Computed values

formula & symmetry & system & theory & remark & formation energy [eV/atom] & expt. \\
\hline
Mn$_4$N (tetramanganese nitride) & Pm-3m & - & vdW-DF-C09 & - & -0.36 & formation enthalpy -30.3 kcal/mol (298 K) \\
ordered AlSb$_{0.25}$P$_{0.25}$As$_{0.5}$ & Pm & - & PBEsol & - & -0.34 & - \\
ordered Mg$_{0.5}$Zn$_{0.5}$Te & P3m1 & - & PBEsol & - & -0.59 & - \\
SrTaNb$_2$O$_6$ & Amm2 & - & LDA & - & -2.72 & - \\
In$_2$BP$_2$As & P3m1 & - & MACE-MPA-0 (machine-learned potential) & - & 0.15 & - \\
NiSnSe & P2$_1$3 & - & RPBE & doubtful: it includes the strain energy of another functional's geometry & -0.26 & - \\
Nb$_3$Mo$_3$PtAl & R3 & - & SevenNet-l3i5 (machine-learned potential) & - & -0.31 & - \\
BiRuFe$_2$O$_6$ & R3 & - & r²SCAN & doubtful: it includes the strain energy of another functional's geometry & -1.33 & - \\
vacancy-ordered double perovskite Rb$_2$WCl$_6$ & Fm-3m & - & LDA & doubtful: it includes the strain energy of another functional's geometry & -1.57 & formation enthalpy -1429 kJ/mol (single crystal, 298 K) \\
ordered Mg$_{0.5}$Cd$_{0.5}$GeO$_2$ & Pm & - & r²SCAN & - & -1.55 & - \\
FePtNi$_2$ & R-3m & - & PET-OMat-S (machine-learned potential) & - & -0.03 & - \\
ScTaO$_4$ (scandium tantalate) & Pmn2$_1$ & - & PBE & - & -3.18 & - \\
ordered InSbSe$_{1.5}$Te$_{1.5}$ & R3m & - & LDA & - & -0.30 & - \\
CoAl$_3$ & P4/mmm & - & PET-OMat-S (machine-learned potential) & - & -0.21 & CoAl3 (phase not stated): formation enthalpy -36.4 kcal/mol, or -0.395 eV/atom (298 K) \\
Sr$_3$ZrSn$_2$O$_9$ & P-3m1 & - & SevenNet-0 (machine-learned potential) & - & -2.57 & - \\
PdAu2In3 & P3m1 & - & r²SCAN & doubtful: it includes the strain energy of another functional's geometry & -0.13 & - \\
InAlN2 & I-42d & - & PBEsol+D3(BJ) & doubtful: it includes the strain energy of another functional's geometry & -0.92 & - \\
Gd$_3$Si$_2$O$_8$Cl & C2/c & - & PBE+U & - & -3.57 & - \\
SnSi4CGe4 & R3m & - & PBEsol & - & 0.34 & - \\
MgGeI$_4$ & - & 2D slab & PW91 & doubtful: it includes the strain energy of another functional's geometry & -0.84 & - \\
SmHfSi & I4/mmm & - & r²SCAN & doubtful: it includes the strain energy of another functional's geometry & -0.54 & - \\
CdSe (cadmium selenide) & P6$_3$/mmc & - & PBE+D3(BJ) & - & -0.47 & CdSe (α (hexagonal), P63mc): formation enthalpy -136 kJ/mol (298 K) \\
Ti$_2$PtAu & P4/mmm & - & PBEsol & - & -0.65 & - \\
Zn$_2$CdS$_3$ & Cmc2$_1$ & - & MACE-MPA-0 (machine-learned potential) & - & -0.75 & - \\